Simulation summary

## zinc-blende SiGe, B_Si-V_Si associate, an ordered alloy, charge -1, spin 1, about Cs symmetry, nucleus: Si with 4 Ge at 2.40 to 2.42 Å, 4.44 Å from the atom with the most spin, mean of 2 alike
DD-PBE0 on HSE06 geometries results
remark: the isotropic part lacks core polarization
²⁹Si isotropic hf coupling (Axx + Ayy + Azz)/3: -12.3 MHz
anisotropic ²⁹Si hyperfine constant b (A∥ = a + 2b): -2.94 MHz

## wz-GaN with a cation-site Lu concentration of 33.3%, (0001) film at +3% biaxial strain, one quasi-random Ga32Lu16N48 cell
PBEsol results
remark: not checked against measurements
static dielectric tensor component ε11 = ε22 at constant strain (3 ∥ c): 12.00
ε∥(0) for E ∥ c at fixed strain: 16.31

## otherwise pristine GaAs(001)-(2×4)β2, reaction PH2* → PH* + H* (decomposition of an adsorbed fragment; the group's H moves to a surface As atom that is three or more bonds from its site, and its P atom bonds to a surface Ga atom that is two bonds from its site) at a threefold atom at the trench's edge and the dimer atom that it bears (Ga-PH2 and As-H), 2.55 nm² cell
r²SCAN+rVV10 results
R(H-As) in the transition-state geometry, new bond: 1.66 angstrom
R(P-Ga) in the transition-state geometry, new bond: 2.47 angstrom
TS bond length of the P–H bond that is cleaved: 1.95 angstrom
lower bound on the imaginary frequency of the transition state: 512 cm⁻¹

## SrHg₃ (P6₃/mmc), r2SCAN structure
r²SCAN + Boltzmann transport with a constant mean free path results
remark: this method missed its lab check
apparent carrier conc. n_Hall at 295 K (from magnitude of avg. RH): 3.80 ×10²² cm⁻³
μH/λ at 295 K (mean free path λ in nm): 1.18 cm²/(V s)

## low-density a-InGaZnO₄ containing one V_O, ρ = 5.24 g cm⁻³, Fermi level at the conduction band minimum, against ½O2
HSE06 results
remark: a learned potential made the glass; not checked against measurements
standard deviation over samples of the minimum E_form plus long-range migration barrier, charge state +2: 0.28 eV

## the reaction CH3CHCH* → CH3CCH* + H* on Si-terminated IrSi(011) (axes b < a < c)
rev-vdW-DF2 results
C-H separation at the saddle point for the dissociating bond: 1.62 angstrom
transition-state imaginary-mode wavenumber with immobile slab atoms, sign dropped: 596 cm⁻¹
Bader charge on the adsorbate in the transition state (net): -1.32 e
ZPE correction to the forward barrier: -0.15 eV

## splitting of a free CHFBrI molecule into neutral CHFI and Br fragments
ωB97M-V//ωB97X-D3(BJ) results
remark: not checked against measurements
bond dissociation energy at 0 K: 2.70 eV

## the reaction CH3C(O)O* → CH3CO* + O* on Ir(111)
optB88-vdW//rev-vdW-DF2 results
remark: the same calculation in rev-vdW-DF2 missed its lab check
intrinsic activation energy of the surface step, from the adsorbed reactant: 1.41 eV

## wz-ZnO with a cation-site Mg concentration of 50%, (0001) film at 0% biaxial strain, one quasi-random Zn24Mg24O48 cell, single domain
PBEsol results
remark: not checked against measurements
piezoelectric stress constant e33: 1.48 C/m²
piezoelectric stress constant e31: -0.64 C/m²
piezoelectric stress constant e15: -0.45 C/m²
piezoelectric stress constant e31,f of a clamped thin film: -1.49 C/m²

## non-crystalline In–Ga–Zn oxide with [In]:[Ga]:[Zn] = 1:1:4, Zn atom (with a share of the trapped electrons; neighbours O at 1.96, 2.09 and 2.19 Å; nearest metal Ga at 2.57 Å; 1.72 Å from the defect) at an O vacancy (charge 0; the missing O was bonded to 1 In, 1 Ga and 2 Zn; nearest metals Ga at 1.6 Å, Zn at 1.7 Å, In at 2.4 Å, Zn at 2.6 Å and Zn at 3.3 Å)
HSE06 on r²SCAN geometries results
remark: such values missed their lab check; a learned potential made the glass
⁶⁷Zn quadrupole coupling constant (C_Q): -24.8 MHz
quadrupolar asymmetry parameter ηQ: 0.68

## gaseous ethylamine (EtNH2), C atom (bonded to 2 H, N and C), isolated molecule
PBEsol ΔSCF on r²SCAN+rVV10 geometries results
C 1s XPS binding energy on the vacuum scale with single-line experimental calibration: 291.56 eV
C 1s CLS relative to C coordinated to 4 H in an isolated CH₄ molecule: 0.72 eV

## H interstitial near the interfaces of a Hf₀.₅Zr₀.₅O₂/SiO₂/Si(001) gate stack, 6.5 Å into the Si from interface 1, the upper (001) face of Si against SiO2, bonded to 2 Si at charge +1, bonded to 1 Si at charge -1
r²SCAN results
remark: one site in one model; a metastable level in HSE06; the same calculation in HSE06 missed its lab check
Et − Ev (0/-1), Si: 0.53 eV

## SiO₂/strained-Si₀.₇₅Ge₀.₂₅(110) (in-plane lattice constant of Si), interstitial H (charge -1; 8.5 Å into the Si0.75Ge0.25 from the interface; nearest its centre are H at 0.0 Å, Si at 1.6 Å and Si at 2.4 Å) in a stack
PBEsol on HSE06 geometries results
remark: atoms' shifts narrowly missed their lab check; one small model of the interface
defect-induced initial-state Si 2p core-level shift for one atom 2.9 Å from the defect center: -0.26 eV
defect-induced initial-state Ge 2p core-level shift for one atom 2.9 Å from the defect center: -0.26 eV
defect-induced initial-state Ge 2p core-level shift for one atom 4.2 Å from the defect center: -0.57 eV
defect-induced initial-state Si 2p core-level shift for one atom 4.3 Å from the defect center: -0.23 eV
defect-induced Si 2p BE shift without final-state effects (mean of 4 atoms 4.4 Å from the defect center): -0.24 eV

## chlorine at the coincidence-lattice interface of iridium (111) with the titanium-terminated (111) face of TiN, one solute atom per 1.02 nm², matched at 16:13 surface cells, rotated by 13.9°, TiN strained by 0.8% and 0.8%
r²SCAN results
remark: not checked against measurements; an idealized interface, with no sites tried inside the TiN; the conductor would break within itself first
ΔE_seg^s, bulk Ir substitutional site → Ir fracture surface (negative if segregation is favored): -6.28 eV

## Zr₉Ni₁₁ (I4/m), r2SCAN structure
r²SCAN+SOC + Boltzmann transport with a constant mean free path results
remark: the same calculation in r2SCAN missed its lab check
apparent carrier conc. n_Hall at 295 K (from magnitude of avg. RH): 1.23 ×10²² cm⁻³
μH/λ at 295 K (mean free path λ in nm): 1.96 cm²/(V s)

## the gas-phase dissociative electron attachment e⁻ + TiCl2(OH) → TiCl(OH)⁻ + Cl
B2GP-PLYP-D3(BJ)//ωB97X-D3(BJ) results
remark: not checked against measurements; spin-contaminated
thermodynamic threshold energy at 0 K: 3.96 eV

## Mg-Nb co-doped wurtzite GaN with 4.17% Mg and 2.08% Nb on the cation sites, stress-free, one quasi-random Ga45Mg2NbN48 cell
r²SCAN results
remark: not checked against measurements
thickness coupling coefficient kt²: 1.7 %

## gas-phase dissociation CF2=C=CF2⁻ → C3F3 + F⁻, parent molecule: tetrafluoroallene
ωB97M-V//ωB97X-D3(BJ) results
remark: not checked against measurements
E_diss at 0 K: 2.38 eV

## bare (110) face of RuAl, surface Ru atom (bonded to 6 Al and 4 Ru, and to Cl of the adsorbate; 0.2 Å above the adsorbate-free surface's top heavy atom; one of 4 alike) beside intact adsorbed WCl5, coverage 1.00 per nm²
RPBE ΔSCF on r²SCAN+rVV10 geometries results
remark: its lab check passed, but had no case like this; at best metastable, as a reacted form is lower
Ru 3d5/2 relative binding energy (substrate line set to zero): 0.22 eV

## the third transition state in the aqueous oxidation of the Ge-Si bond of Ge(SiH3)(OH)2-SiH3 (a cluster model of SiGe) by HOCl, 3 further explicit waters, etchant at 1 mol/L, multistep oxidation; at this point: Ge-O forms, Ge-Si breaks and O-Cl breaks
B3LYP-D4/C-PCM results
length of the Ge–Si bond to the leaving group: 2.527 angstrom
imaginary frequency magnitude: 108 cm⁻¹
incipient Ge–O bond length: 2.682 angstrom
∠(incoming group···central atom–leaving group): 41 degrees

## reaction Rh(acac)(CO)2(g) + AlI3(g) + 1/2 H2(g) → RhAl(s) + CH3CCC(CH3)O(g) + 2 CO(g) + 3/2 I2(g) + H2O(g), acac: acetylacetonate
ωB97M-V with measured sublimation enthalpies and rev-vdW-DF2's formation energy of the solid results
remark: this method missed its lab check
ΔrH(298 K): 2.84 eV

## electron-impact fragmentation of ZnCl₂ gas into the cation ZnCl⁺ and the atomic anion Cl⁻
ωB97M-V//ωB97X-D3(BJ) results
remark: not checked against measurements
thermodynamic threshold energy at 0 K: 9.70 eV

## amorphous SiO2 with 4.1 OH per nm², O atom (in C4H11O3Si; bonded to C and Si) of the adsorbed product of the step O-Si(OEt)3* + H2O → O-Si(OH)(OEt)2* + EtOH (earlier: Si(OEt)4 binds at O-H and loses OEt as EtOH), coverage 0.69 per nm²
PBEsol ΔSCF on r²SCAN+rVV10 geometries results
remark: its lab check passed, but had no case like this; one small patch, and a learned potential made the glass; the surface is metastable, as it has a lower form; the product may have lower forms
O 1s XPS binding energy referred to the vacuum level of the surface before adsorption and calibrated to a single measured peak: 537.86 eV
O 1s relative binding energy (substrate line set to zero): -0.30 eV

## H-passivated Si(110), reaction SiCl4(g) + H* → SiCl3* + HCl(g) (exchange with a surface group; the two bonds swap partners) at a surface Si atom, 1.25 nm² cell
ωB97M-V//r²SCAN+rVV10 with a CCSD(T) cluster correction results
remark: not checked against measurements
energy barrier measured from the adsorbed state: 3.08 eV
transition-state energy relative to the separated reactants: 2.74 eV
reverse reaction barrier relative to the adsorbed product state: 2.28 eV
max(Ej − Ei) over all states i and later states j of the reaction path, including the desorbed state: 3.08 eV

## gaseous Ga(EtCp)Me2⁻, doublet, anion of: (ethylcyclopentadienyl)dimethylgallium
ωB97X-D3(BJ) results
shortest center-to-ligand Ga-C distance: 2.012 angstrom
max. central atom-ligand distance d(Ga-C): 3.568 angstrom
angle subtended at Ga by two C atoms: 114 degrees
smallest C-Ga-EtCp angle: 86 degrees
largest C-Ga-EtCp angle: 116 degrees

## Pd5ZnP (P4/mmm), (111) top surface, current in that plane and perpendicular to [1-10], single crystal with fully diffuse surfaces
r²SCAN + a Boltzmann size-effect model results
remark: not checked against measurements; its bulk resistivity comes from a calculation that missed its lab check
thin-film resistivity at 295 K and 5 nm thickness: 23.3 μΩ-cm
thin-film resistivity at 295 K and 10 nm thickness: 17.3 μΩ-cm
thin-film resistivity at 295 K and 20 nm thickness: 14.1 μΩ-cm

## hydroxylated α-Al2O3(0001), with 15.3 bridging OH per nm², reaction O-H* + SiH4 → O-SiH3* + H2 (first ligand exchange), 1.37 nm² cell
transition-state theory on ωB97M-V//r²SCAN+rVV10 results
remark: r2SCAN+rVV10 missed its lab check on barriers
log10 of the rate in s⁻¹ per unoccupied site for gas-phase reactant at 1 Torr crossing the barrier at 100 °C: -16.6
log10 of the rate in s⁻¹ per unoccupied site for gas-phase reactant at 1 Torr crossing the barrier at 200 °C: -12.7
log10 of the rate in s⁻¹ per unoccupied site for gas-phase reactant at 1 Torr crossing the barrier at 300 °C: -10.1
log10 of the rate in s⁻¹ per unoccupied site for gas-phase reactant at 1 Torr crossing the barrier at 400 °C: -8.2
log10(k/s⁻¹) from the adsorbed state at 100 °C: -10.8
log10(k/s⁻¹) from the adsorbed state at 200 °C: -6.2

## Ga₂O₃ in the amorphous phase, O atom (bonded to 3 Ga; 3.37 Å from the defect) at interstitial H (charge +1; as a hydroxyl; nearest metals Ga at 2.4 Å, Ga at 2.5 Å, Ga at 2.6 Å, Ga at 2.7 Å and Ga at 3.2 Å)
r²SCAN results
remark: not checked against measurements; a learned potential made the glass; without the cell's charged background, about 0.2 eV higher per unit of positive charge; with the core hole its sign may differ
initial-state chemical shift of the O 1s binding energy from its mean in the defect-free film: 0.40 eV
O 1s binding energy shift without final-state effects, relative to the same atom in the absence of the defect: 0.13 eV

## bare CoSi2(111), ending in a Si-Co-Si trilayer, surface Co atom (bonded to 7 Si, and to Si of the adsorbate; 0.5 Å below the adsorbate-free surface's top heavy atom) beside reacted SiH4 (split into SiH3 (on Co) and H (on Co and Si)), coverage 0.91 per nm²
r²SCAN+rVV10 results
remark: other products may be lower
shortest Co–Si bond length: 2.23 angstrom
longest Co-Si bond distance: 2.40 angstrom
surface–adsorbate Co–Si bond length: 2.36 angstrom

## gas-phase reaction B(nBu)Cl2 → BCl2 + nBu
PBE0-D3(BJ) results
remark: not checked against measurements
reaction enthalpy for bond cleavage at 298 K: 417.4 kJ mol⁻¹
ΔS_rxn at 298 K and 1 bar: 191 J/(mol K)

## gas-phase dissociative ionization e⁻ + AlMe2(NEt2) → AlMe2⁺ + NEt2 + 2 e⁻
PBE0-D3(BJ)//ωB97X-D3(BJ) results
remark: not checked against measurements
thermodynamic threshold energy at 0 K: 10.00 eV

## Cu(100) slab, initially bare, with O surface coverage of 15.8 atoms per square nanometre, reaction 1/2 O2(g) → O(surface), 1.01 nm² cell
r²SCAN+rVV10 results
remark: this method missed its lab check; a rebuilt layer, which a real surface needn't reach; r2SCAN+rVV10's magnetism here may be an artefact
mean ΔE_rxn from zero up to this coverage: -1.60 eV
average reaction energy from 11.8 per nm² to this coverage: -1.20 eV